Formula & Space group & System & Functional & Electron affinity χ [eV] \\
\hline
Rb2PdCl3I & Amm2 & (110) surface, 8.2 Å film & r2SCAN & 3.91 \\
Si$_4$CGe$_3$ & I$\bar{4}$2m & (100) surface plane, 7.9 Å thick & r2SCAN & 4.88 \\
TaOI$_2$ & - & nanosheet & HLE16 & 5.67 \\
Hf$_2$TiSiC$_4$ & P3m1 & (11$\bar{2}$0) surface plane, 8.5 Å thick & vdW-DF3-opt1 & 3.09 \\
MgHg$_4$SeTe$_4$ & Imm2 & (100) surface plane, 9.1 Å thick & r2SCAN & 4.16 \\
TeO$_3$ & C2/m & nanosheet, 2-layer-thick film & r²SCAN+D3(BJ) & 6.42 \\
InAlO$_3$ (indium aluminum oxide) & - & slab model of the (100) surface, roughly 10 angstroms thick, using the ordered phase's crystallographic axes, outermost oxygen atoms replaced by sulfur & r2SCAN & 4.71 \\
Fr4RbBr5 & Immm & (010) surface, 7.3 Å film & HSE06 & 1.31 \\
RbLiZnO2 & C2/m & (100) surface, 14.3 Å film & HISS & 0.81 \\
BaSnNb$_2$O$_8$ (barium tin niobium oxide) & C2/m & (100) surface plane, 9.0 Å thick & vdW-DF3-opt2 & 4.72 \\
RhNaRb$_2$F$_6$ & No. 225 & (110) face, film 6.0 angstroms in thickness & r²SCAN+D3(BJ) & 2.88 \\
BaCoO$_3$ (barium cobalt oxide) & Cmcm & (100) surface plane, 5.7 Å thick & HSE06 & 2.66 \\